{"formula": "PbSnGe₂Si₂", "sg": "P1̄, No. 2", "xc": "DFT (r2SCAN)", "mean Pb–neighbor distance (4 nearest neighbors) [Å]": 2.737}